First-principles data

formula & space group & system & functional & remark & result \\
\hline
non-crystalline HfO$_{2}$ with 6.7 surface OH groups per square nanometer & - & methoxo(methyl)bis(methylcyclopentadienyl)hafnium adsorbed, cell footprint 1.19 nm², gas pressure set to 10 Pa & transition-state theory on rev-vdW-DF2//r2SCAN+rVV10 & not checked against measurements; one patch of a glass that a learned potential made & log10(equilibrium coverage) of the molecularly adsorbed species at 250 °C, as a fraction of sites and with reactions neglected -3.6 \\
clean AlN(10$\bar{1}$0) surface & - & Cl atom (bonded to Mo) of intact adsorbed MoO2Cl2, areal coverage of 1.08 per square nanometer & r2SCAN ΔSCF on r2SCAN+rVV10 geometries & not checked against measurements; partly dissociated, with a bond stretched by over 18%; at best metastable, as a reacted form is lower; less sure, as electrons probably drifted into a level that the hole pulls down & Cl 2p3/2 binding energy shift relative to Cl bonded to Mo in gas-phase MoO$_{2}$Cl$_{2}$ -2.44 eV; Cl 2p3/2 BE shift due to final-state effects, referenced to Cl bound to Mo in MoO$_{2}$Cl$_{2}$ vapor -1.54 eV \\
SnO(OH) + OH dissociation channel of the isolated SnO(OH)$_{2}$ molecule & - & - & ωB97M-V//ωB97X-D3(BJ) & not checked against measurements & BDE(0 K) 2.84 eV \\
CHNH* → HCN* + H* on Ni(111) & - & - & optB88-vdW//rev-vdW-DF2 & the same calculation in rev-vdW-DF2 missed its lab check & activation barrier relative to the adsorbed reactant 1.28 eV \\
AlTi & P4/mmm & randomly placed interstitial O atoms, 2.9 defects per 100 lattice sites & r2SCAN on PBEsol geometries & - & g(E$_{F}$), electronic density of states per atom at the Fermi level 0.73 states/(eV atom) \\
polar Pca2_1 Hf$_{0.5}$Zr$_{0.5}$O$_{2}$(001) slab between the (111) faces of two copper electrodes shorted together & - & 8 cation planes thick, ordered alloy, fcc Cu strained to fit the film, abrupt single-domain model, polarization counted from cubic fluorite, at the interface that the polarization points away from & r2SCAN+rVV10 & not checked against measurements & distance between the film's outermost cation plane and the first electrode plane 2.89 angstrom; corrugation of the electrode plane nearest the film 0.59 angstrom; Bader charge summed over the near half of the electrode, per interface area 2.47 e/nm²; mean O Bader charge (outermost O sites of the film) -1.25 e; greatest out-of-plane protrusion of the film's O atoms past its interfacial cation layer 1.70 angstrom \\
amorphous indium-zinc oxide (1:2 In:Zn) & - & Zn atom (bonded to 4 O and 1 H; to 4 O without the defect; 1.77 Å from the defect) at interstitial H (charge -1; as H on metal; nearest metals Zn at 1.7 Å, Zn at 1.7 Å, Zn at 1.8 Å, Zn at 2.8 Å and In at 3.2 Å) & HSE06 on r2SCAN geometries & such values missed their lab check; a learned potential made the glass; it may ionize in a larger cell; usually not the lowest form at this charge & ⁶⁷Zn quadrupole coupling constant (C_Q) -19.1 MHz \\
amorphous In-Zn oxide (In:Zn = 1:1) & - & O atom (bonded to 1 In and 3 Zn; 3.14 Å from the defect) at interstitial H (charge +1; as a hydroxyl; nearest metals Zn at 2.3 Å, Zn at 2.5 Å, In at 2.6 Å, Zn at 2.9 Å and In at 2.9 Å) & r2SCAN & not checked against measurements; a learned potential made the glass; without the cell's charged background, about 0.2 eV higher per unit of positive charge; with the core hole its sign may differ & initial-state chemical shift of the O 1s binding energy from its mean in the defect-free film 0.16 eV; initial-state contribution to the O 1s binding energy shift, referenced to the same atom with no defect present 0.18 eV \\
unfunctionalized hexagonal La$_{2}$O$_{3}$(0001) & - & reaction La* + Hacac(g) → La(acac)* + H* (on O) at a top La atom (originally bonded to 6 O), lateral cell area of 1.20 nm² & rev-vdW-DF2//r2SCAN+rVV10 & not checked against measurements & reaction energy of ligand uptake -1.58 eV \\
rock salt AlN with Zn on 12.5% of the cation sites and Si on 12.5% of the cation sites & - & stress-free, one quasi-random Al36Zn6Si6N48 cell & r2SCAN & not checked against measurements & a-axis lattice parameter 4.056 angstrom \\
N-terminated ε-TaN(10$\bar{1}$1) with one Ta atom 3.3 Å below the surface replaced by O & - & oxygen relaxes away from the ideal site & r2SCAN+rVV10 on rescaled rev-vdW-DF2 geometries & the same calculation in rev-vdW-DF2 missed its lab check on pure metals; metastable, as the impurity lies over 1 eV lower away from the site & substitution energy ΔE$_{sub}$ (O reservoir: H$_{2}$O gas minus H$_{2}$, Ta reservoir: solid Ta) 4.30 eV \\
HfO$_{2}$ in the tetragonal P42/nmc structure with Sc replacing 3.12% of the cations and H replacing 1.56% of the anions & - & unstressed, disorder represented by a single Hf$_{31}$ScO$_{63}$H quasirandom cell & r2SCAN+rVV10 & not checked against measurements & Hill-averaged bulk modulus 202 GPa; isotropic aggregate shear modulus, (G$_{V}$ + G$_{R}$)/2 69 GPa \\
gaseous PO(OMe) & - & name: methoxooxophosphorus & PBE0-D3(BJ)//ωB97X-D3(BJ) & not checked against measurements & vertical ionization energy 10.68 eV; adiabatic ionisation energy 10.34 eV; EA_ad 0.39 eV; vertical detachment energy of the anion 0.84 eV \\
amorphous indium-zinc oxide (1:5 In:Zn) & - & O atom (bonded to 1 In and 3 Zn at 1.94 to 2.14 Å), quenched structure 2, no defects & r2SCAN & such values missed their lab check; a learned potential made the glass & ¹⁷O QCC (C_Q) 1.57 MHz; asymmetry η$_{Q}$ of the quadrupole coupling tensor 0.27 \\
5-atom Ru cluster on bare β-Mo$_{2}$N(001) & - & unreacted on the surface & RPBE & the same calculation in r2SCAN+rVV10 missed its lab check & energy of the heaped or upright form less the flat-lying form -0.07 eV \\
gas-phase reaction NiCp2 + H2 → NiCpH + CpH & - & - & r2SCAN-D4//PBE0-D3(BJ) & not checked against measurements & reaction enthalpy at 298 K 168.1 kJ mol⁻¹ \\
vacant O site near the boundary between non-crystalline HfO$_{2}$ and non-crystalline In$_{3}$GaZn$_{2}$O$_{8}$ & - & 0.5 Å into the amorphous In3GaZn2O8 from interface 2, total charge +2, reaction: H in the O vacancy + H on a nearby anion → the vacancy + H2 & HSE06 + transition-state theory with a kT/h prefactor & one path at one site in one model; not checked against measurements & log₁₀ of the forward reaction rate (s⁻¹) including zero-point energy at 125 °C -1.8; log₁₀ of the forward reaction rate (s⁻¹) including zero-point energy at 400 °C 4.4 \\
amorphous In-Ga-Zn oxide (In:Ga:Zn = 2:1:1) & - & O atom (bonded to 2 In and 2 Ga; 2.95 Å from the defect) at an O vacancy (charge 0; the missing O was bonded to 2 Ga and 1 Zn; nearest metals Ga at 1.4 Å, Ga at 1.5 Å, Zn at 2.1 Å, Ga at 2.8 Å and Ga at 3.7 Å) & LAK on r2SCAN geometries & such values missed their lab check; a learned potential made the glass & ¹⁷O QCC (C_Q) 1.36 MHz \\
OCHNCHO adsorbate on Cu(111) & - & - & RPBE//rev-vdW-DF2 & the same calculation in rev-vdW-DF2 missed its lab check & ΔE$_{form}$ (ref. H$_{2}$O(g), CH$_{4}$(g), NH$_{3}$(g), H$_{2}$(g)) 4.52 eV \\
gaseous GaBr2I & - & name: dibromoiodogallium & PBE0-D3(BJ)//ωB97X-D3(BJ) & - & vertical ionization energy 9.86 eV \\
gaseous ScH2(OH) & - & name: dihydrido(hydroxo)scandium & ωB97X-D3(BJ) & - & Sc(center)–H(ligand) distance 1.838 angstrom; Sc–O distance 1.846 angstrom; angle H-Sc-H 121 °; H-Sc-O bond angle 119 ° \\
low-density non-crystalline InGaZnO$_{4}$ (mass density 4.75 g/cm³) & - & O atom (bonded to 1 In, 1 Ga and 1 Zn at 1.82 to 2.13 Å), quenched structure 4, no defects & r2SCAN with semicore states & such values missed their lab check; a learned potential made the glass & ¹⁷O QCC (C_Q) 5.37 MHz \\
cyclic adsorbate cyclo[CH$_{2}$CH$_{2}$CH$_{2}$CHCH] on a Ru(0001) slab & - & - & rev-vdW-DF2 & - & minimum adsorbate–surface C–Ru distance 2.19 angstrom; minimum adsorbate–surface H–Ru distance 1.91 angstrom; d(C–H) in the adsorbate 1.16 angstrom; maximum C-C bond length within the adsorbate 1.54 angstrom \\
capacitor at V = 0 (film: wurtzite AlN (0001), both electrodes: NbN (111) with N termination) & - & single-domain film of 8 cation layers, sharp interfaces, rocksalt NbN electrodes strained to the film lattice & RPBE on r2SCAN+rVV10 geometries & the same calculation in HSE06 missed its lab check; an electrode reconstructed & E$_{C}$ − E$_{F}$ at the interface that the polarisation points away from 3.74 eV; electron Schottky barrier height with polarization pointing toward the interface 2.88 eV; φ$_{Bp}$ at the interface where P points from the electrode into the film 0.56 eV; hole Schottky barrier height with polarization pointing toward the interface 1.43 eV \\